BAs (F-43m) with Sn on 3.12% of the B sites (1.1×10²¹ cm⁻³), periodic array of neutral dopants, at the undoped r2SCAN lattice, no spin-orbit coupling by HSE06 on r2SCAN geometries (remark: this method missed its lab check) => Fermi energy referenced to the VBM 1.961 eV, electron optical effective mass 0.378 mₑ, Drude plasma frequency 2.04 eV
SiHCl3* → SiHCl2* + Cl* step on CsCl-type RuSi(110) with Ru/Si termination and a CO precoverage of 6.2 nm⁻², supercell area of 0.97 nm² by harmonic transition-state theory on rev-vdW-DF2 (remark: this method missed its lab check on clean surfaces' barriers; DFT didn't follow the whole path) => log10(k1/s⁻¹), forward step, T = 200 °C -1.9, log10(k1/s⁻¹), forward step, T = 300 °C 0.4, log10(k1/s⁻¹), forward step, T = 400 °C 2.0, base-10 logarithm of the reaction probability per incident gas molecule at 300 °C, if not blocked by the layer -11.8
amorphous oxide with a metal composition of In:Ga:Zn = 3:1:1, In atom (bonded to 5 O; 2.62 Å from the defect) at interstitial H (charge +1; as a hydroxyl; nearest metals In at 2.4 Å, Zn at 2.5 Å, Zn at 2.6 Å, In at 2.6 Å and In at 2.6 Å) by LAK on r2SCAN geometries (remark: such values missed their lab check, which had only other elements; a learned potential made the glass) => ¹¹⁵In C_Q -273 MHz
freestanding Hf0.5Zr0.5O2 membrane with (101) faces and 3 cation layers, derived from the tetragonal P42/nmc polymorph, indexed on a 3.6 × 3.6 × 5.2 Å cell, Hf and Zr in alternate planes, in-plane lattice relaxed, with areas as cut, bare by one-shot HSE06 on r2SCAN+rVV10 orbitals and geometries (remark: this method missed its lab check; the k-mesh can miss a band edge) => ionization energy from the bulk VBM at the surface with the higher vacuum level 8.30 eV, IP (bulk VBM, lower-vacuum-level side) 8.27 eV
reaction Ru(Me-amd)2* → Ru(Me-amd)* + Me-amd* on Al/Ru-terminated RuAl(110), Me-amd: N,N'-dimethylacetamidinate by rev-vdW-DF2 (remark: this method missed its lab check; the barrier may be far too high, as the path may not begin at the reactant's lowest pose) => ETS − EIS, with the adsorbed reactant as initial state 1.87 eV
reaction Si2H6* → 2 SiH3* on Si-terminated tetragonal MoSi2(112) precovered with 2.4 (CH3)3CN per nm², supercell area of 1.65 nm² by rev-vdW-DF2 (remark: this method missed its lab check on clean surfaces' barriers) => ETS − EIS, with the adsorbed reactant as initial state 1.31 eV, Ea of the reverse step, with the products adsorbed apart as the reference 1.99 eV, apparent activation energy relative to the gas-phase reactant 0.97 eV
wurtzite-type Al0.75Sc0.25N containing Hf at 6.25% of cation sites and charge-balancing cation vacancies at 2.08% of cation sites, film orientation (0001), biaxial strain +2%, one Al32Sc12Hf3N48 SQS, switching path: uniform, via layered hexagonal by r2SCAN (remark: the same calculation in r2SCAN+rVV10 missed its lab check; real films switch at far lower fields) => intrinsic coercive field from the maximum slope of the switching path, forward 13.4 MV/cm, ideal coercive field from the steepest point of the switching energy profile, backward 12.7 MV/cm
amorphous oxide with a metal composition of In:Ga:Zn = 1:3:6, Zn atom (bonded to 4 O; 2.86 Å from the defect) at an O vacancy (charge +2; the missing O was bonded to 4 Zn; nearest metals Zn at 2.1 Å, Zn at 2.6 Å, Zn at 2.8 Å, Zn at 2.9 Å and Ga at 3.5 Å) by r2SCAN (remark: such values missed their lab check; a learned potential made the glass) => C_Q (e²qQ/h) of ⁶⁷Zn 35.3 MHz, asymmetry parameter of the nuclear quadrupole interaction 0.21
Al(C2H5)2I adsorbate on the aluminum-terminated (001) face of θ-CuAl2 by rev-vdW-DF2 (remark: this method missed its lab check on binding energies) => harmonic ΔG_ads at 200 °C, 10 Pa -0.23 eV, harmonic ΔG_ads at 300 °C, 10 Pa 0.04 eV, harmonic ΔG_ads at 400 °C, 10 Pa 0.31 eV
the aqueous cleavage of the Hf-N bond of HfF3-NH2 (a cluster model of the oxidised surface of a nitride of Hf) by F⁻, 3 further explicit waters, etchant at 1 mol/L, a path on which the metal first binds the new group by DLPNO-CCSD(T)/CBS//B3LYP-D4 plus ωB97M-V/SMD solvation (remark: this method missed its lab check; the metal has fewer neighbors than in many solids, so may react far more easily than its film; the metal may hold too few waters; ωB97M-V's barriers on metals are below measured ones) => Δ‡G at 25 °C (greatest increase from the reactants or any preceding local minimum) 54.3 kJ mol⁻¹, decadic logarithm of the Eyring–Polanyi rate per bond in s⁻¹ at 25 °C with etchant at 1 mol dm⁻³ 3.3
hydroxylated α-Al2O3(1-102), with 4.1 terminal OH and 4.1 bridging OH per nm², band of the bend of OH bonded to three Al (the highest in wavenumber of 4 such; 3 modes per cell) at the reacting site after the step O-H* + HfCl4 → O-HfCl3* + HCl, 1.2 nm² cell by r2SCAN+rVV10 (remark: such values missed their lab check in r2SCAN+rVV10; the product may have lower forms) => harmonic vibrational frequency of the band's lowest mode 1211 cm⁻¹, harmonic wavenumber of the highest mode in the band 1246 cm⁻¹, ω_harm for an E-field along the surface normal 1230 cm⁻¹, band position (harmonic, electric vector parallel to the surface) 1225 cm⁻¹
Si-Si bond cleavage in Si(SiH3)2F-SiH3 (a cluster model of silicon) by NH2O⁻ in aqueous solution, 3 extra explicit H2O, [etchant] = 1 M, associative pathway by ωB97M-V/SMD//B3LYP-D4 (remark: this method missed its lab check; the change with temperature is unreliable; rough, as its top isn't a saddle) => Δ‡G at 80 °C (greatest increase from the reactants or any preceding local minimum, counting those off the path) 73.7 kJ mol⁻¹, decadic logarithm of the Eyring–Polanyi rate per bond in s⁻¹ at 80 °C with etchant at 1 mol dm⁻³ 2.0
Ga-Zn-O in the amorphous phase (Ga:Zn at. ratio 1:1), O atom (bonded to 1 Ga and 2 Zn; to 2 Ga and 1 Zn without the defect; 3.69 Å from the defect) at interstitial H (charge -1; as a hydroxyl; nearest metals Ga at 2.4 Å, Zn at 2.5 Å, Zn at 2.5 Å, Ga at 2.8 Å and Ga at 3.0 Å) by r2SCAN (remark: such values missed their lab check; a learned potential made the glass; metals trap two of the electrons) => ¹⁷O C_Q -3.36 MHz, asymmetry parameter of the nuclear quadrupole interaction 0.37
cation-anion co-doped m-ZrO2 (P21/c), Al on 3.12% of cation sites, Cl on 1.56% of anion sites, zero external stress, random alloy modelled by one Zr31AlO63Cl SQS by HSE06 (remark: not checked against measurements) => average high-frequency dielectric constant ε∞ 4.48
supported cluster of 3 niobium atoms on bare β-Mo2N(001), minimum-energy configuration found, non-reacted with the surface by RPBE (remark: the same calculation in r2SCAN+rVV10 missed its lab check; rests on an intact structure that is metastable against reacting with the surface) => −E_form per atom of the adsorbed cluster, relative to isolated adatoms (positive = stable) 0.55 eV, binding energy of one atom to the rest of the adsorbed cluster, relative to an isolated adatom (positive if bound) 0.96 eV, E/atom above the bulk metal 1.23 eV, Eb/n relative to isolated gas-phase atoms (positive = bound) 5.15 eV
interstitial Y in amorphous BN with sp²-hybridized bonding, net charge +3, Fermi energy at midgap, cell average over ground-state sites by r2SCAN (remark: not checked against measurements; the glass is a bond-switching model; the glass settled further in some cells) => solution energy relative to bulk Y -0.44 eV, insertion energy relative to an isolated Y atom -4.55 eV
fluorinated monoclinic HfO2(001), with 7.6 bridging F per nm², surface Hf atom (bonded to 4 O, 2 F and H; 1.1 Å below the adsorbate-free surface's top heavy atom) beside intact adsorbed GeH4, coverage 0.95 per nm² by HSE06 ΔSCF on r2SCAN+rVV10 geometries (remark: its lab check passed, but had no case like this; one of several forms of this termination; the surface is metastable, as it has a lower form; its calibration, in a metal, may not carry over; less sure for a transition metal in a compound) => Hf 4f7/2 BE (vs. E_vac of the adsorbate-free surface, one-point calibration to experiment) 22.71 eV
amorphous oxide with a metal composition of In:Ga:Zn = 2:1:3, Zn atom (bonded to 4 O; 2.63 Å from the defect) at an O vacancy (charge 0; the missing O was bonded to 2 In and 1 Zn; nearest metals In at 2.0 Å, Zn at 2.3 Å, In at 2.6 Å, Zn at 2.6 Å and In at 3.0 Å) by r2SCAN (remark: not checked against measurements; a learned potential made the glass; it may ionize in a larger cell; with the core hole its sign may differ) => Zn 1s BE shift (initial state only) vs. mean Zn BE of the defect-free film 0.05 eV, initial-state Zn 1s core-level binding energy shift relative to the same atom in the defect-free structure 0.25 eV
vitreous CaMgSi2O6, reaction Mg-O + NH3 → Mg-NH2 + H-O of one molecule with one Mg-O bond, magnesium–oxygen bond of 1.96 Å taken as representative, attacked magnesium with 4 O neighbours, leaving oxygen bonded to 1 Si, 1 Mg and 1 Ca at 104° and 127° to the bond by r2SCAN+rVV10 (remark: a learned potential made the glass; other bonds change too; the attacked bond doesn't fully break) => zero-point energy correction to the transition-state energy relative to the free gas and the empty glass 0.06 eV, reaction-energy zero-point correction ΔZPE (free gas and pristine glass as reference) 0.08 eV
H interstitial near the SiO2–Ge(001) interface, 0.4 Å into the amorphous SiO2 from interface 2, bonded to 1 O at charge +1, bonded to 1 O at charge -1, Fermi level at the VBM of Ge, against H2 molecules by HISS (remark: one site in one model; includes a wider rearrangement of the stack; its rebonding leaves an atom further out short of a bond; the H stays a proton, with its electrons on the stack's own atoms; its depth differs with its charge; not checked against measurements) => formation energy, charge state -1 1.34 eV
amorphous Ga-Zn oxide (Ga:Zn = 1:5), Zn atom (bonded to 4 O; 3.64 Å from the defect) at interstitial H (charge -1; as H on metal; nearest metals Zn at 1.6 Å, Zn at 1.8 Å, Zn at 3.0 Å, Zn at 3.0 Å and Zn at 3.2 Å) by HSE06 on r2SCAN geometries (remark: such values missed their lab check; a learned potential made the glass; usually not the lowest form at this charge) => C_Q (e²qQ/h) of ⁶⁷Zn 6.4 MHz
amorphous oxide with a metal composition of In:Ga:Zn = 3:2:1, 11 non-hydroxyl O atoms (those within 4 Å of the defect) at interstitial H (charge +1; as a hydroxyl; nearest metals Ga at 2.4 Å, Zn at 2.4 Å, Zn at 2.6 Å, In at 2.6 Å and In at 2.7 Å) by r2SCAN (remark: not checked against measurements; a learned potential made the glass; without the cell's charged background, about 0.2 eV higher per unit of positive charge) => initial-state contribution to the mean oxygen 1s binding-energy shift from the same atoms in the absence of the defect 0.08 eV
wurtzite AlN in P63mc, S on N's site next to a vacancy of Al, net spin 1 μB at charge -1 and 0 μB at charge -2 by HSE06 (remark: such values missed their lab check) => E_rel (q = -1, from the q = -2 geometry) 0.74 eV, Huang–Rhys factor on the q = -1 potential energy surface, starting from the q = -2 structure 11, ħΩ (charge -1, -1/-2 configuration coordinate) 55 meV, E_rel (q = -2, from the q = -1 geometry) 0.81 eV, Huang–Rhys factor on the q = -2 potential energy surface, starting from the q = -1 structure 12, ħΩ (charge -2, -1/-2 configuration coordinate) 60 meV
the aqueous reaction HCl + GeH(OH)(SiH3)2 → H2O + GeHCl(SiH3)2, undissociated molecules at 1 mol/L in pure water, no explicit solvent by r2SCAN-D4/SMD//B3LYP-D4 (remark: checked against only a few measurements) => G(products) − G(reactants) at 25 °C -55.8 kJ mol⁻¹
HCOOH(ad) → COOH(ad) + H(ad) on Cp/Ir(111) (Cp precoverage 1.9 × 10¹⁴ cm⁻²), supercell area of 1.61 nm² by optB88-vdW//rev-vdW-DF2 (remark: the same calculation in rev-vdW-DF2 missed its lab check on clean surfaces' barriers; the layer has a lower arrangement that the search missed; any barrier to entering the layer is left out) => apparent activation energy relative to the gas-phase reactant -0.12 eV
Ga-Zn-O in the amorphous phase (Ga:Zn at. ratio 2:1), O atom (neighbours Ga at 1.87 Å (which has 4 O), Ga at 1.88 Å (5 O), Zn at 1.96 Å (3 O)), pristine structure from quench run 4 by r2SCAN ΔSCF (remark: not checked against measurements; a learned potential made the glass) => O 1s XPS binding energy shift vs. the mean over O atoms in the defect-free film 0.24 eV
rhombohedral perovskite LaAlO3, V_O-Hf_Al associate, ground-state configuration in each charge state by DD-r2SCAN (remark: rough, as the host's stress is far from linear; the supercell may bias an open shell's anisotropy; not checked against measurements) => gradient of formation energy against tensile biaxial strain, (001) plane, charge -1, p-type limit (EF at VBM) -270 meV/%, rate of change of the formation energy with uniaxial-stress tensile strain along [100], q = -1, Fermi energy at the valence band edge, lowest value over orientations -70 meV/%, maximum strain derivative of the defect formation energy over orientations, uniaxial tension along [100], charge state -1, Fermi level at the VBM -56 meV/%
quartz (SiO2) in P3_221, F_i-N_O associate, spin state with total moment 1 μB for defect charge +1 and 0 μB for defect charge 0 by r2SCAN => ΔQ (+1/0) 1.88 amu^½ Å, max. atomic displacement, +1/0 0.17 angstrom
GaAlAs2 (P-4m2) with Be on 3.12% of the Al sites (3.4×10²⁰ cm⁻³), ordered alloy, periodic array of neutral dopants, at the undoped r2SCAN lattice, no spin-orbit coupling by TASK on r2SCAN geometries (remark: the same calculation in HSE06 missed its lab check) => theoretical doping-induced band gap change between the host-like band edges -0.025 eV
InGaZnO4 in P2/m, W_In center, Ga and Zn ordered in rows, charge +2, spin 1/2, on the In site with 6 O at a mean 2.19 Å, about Ci symmetry, nucleus: Ga with 5 O at 1.86 to 2.11 Å, 3.64 Å from the atom with the most spin, mean of 2 alike by DD-PBE0 on HSE06 geometries (remark: sensitive to the k-mesh) => nuclear quadrupole coupling constant (NQCC) of gallium-69 21.9 MHz, ∫(ρ↑ − ρ↓) dV over the atom's Voronoi cell 0.003 electrons
Ga-Zn-O in the amorphous phase (Ga:Zn at. ratio 5:1), O atom (bonded to 2 Ga and 1 Zn; 2.58 Å from the defect) at an O vacancy with one H 2.8 Å away (charge -1; as H on metal; the missing O was bonded to 3 Ga; the metals nearest to the vacant site are Ga at 1.5 Å, Ga at 1.6 Å, Ga at 2.3 Å, Ga at 2.9 Å and Ga at 3.1 Å) by HSE06 on r2SCAN geometries (remark: such values missed their lab check; a learned potential made the glass; metals trap two of the electrons) => ¹⁷O C_Q 4.97 MHz
amorphous In-Ga-Zn oxide (In:Ga:Zn = 1:4:1), O atom (bonded to 3 Ga; 2.83 Å from the defect) at interstitial H (charge -1; as H on metal; nearest metals Ga at 1.6 Å, Ga at 2.1 Å, In at 3.1 Å, Ga at 3.3 Å and Ga at 3.4 Å) by LAK on r2SCAN geometries (remark: such values missed their lab check; a learned potential made the glass; usually not the lowest form at this charge; includes a lasting rearrangement of the glass) => ¹⁷O C_Q 4.54 MHz